Cu₄Na₇P₄ (space group Pm) by r2SCAN -> formation energy -0.4 eV per atom
CaMn₂O₄ (space group P2₁/m) by r²SCAN+U+rVV10 -> formation energy -2.4 eV per atom
Tl2AgCoF6 (space group Fm-3m) by r2SCAN -> formation energy -1.9 eV per atom
B₂Si₂U (space group C2/m) by r2SCAN -> formation energy -0.3 eV per atom
CePtSi (space group I4₁md) by PBE -> formation energy -1.1 eV per atom
AsNaPd (space group I4/mmm) by r2SCAN -> formation energy -0.5 eV per atom
CuF₆Pb₂ (space group P2₁/c) by r²SCAN+rVV10 -> formation energy -2.4 eV per atom
UPdP (space group P63/mmc) by PBE -> formation energy -0.7 eV per atom
Ba₃N₂ (barium nitride) (space group R3̄m) by rev-vdW-DF2 -> formation energy -0.6 eV per atom; vs measured: Ba3N2 (phase not stated): formation enthalpy -376.1 kJ/mol (298 K)
C₃IN (space group P2₁/m) by r²SCAN+rVV10 -> formation energy 0.9 eV per atom
Br₃GeNa (space group Cc) by r²SCAN+rVV10 -> formation energy -1.0 eV per atom
LaIr2B2C (space group I4/mmm) by PBE -> formation energy -0.6 eV per atom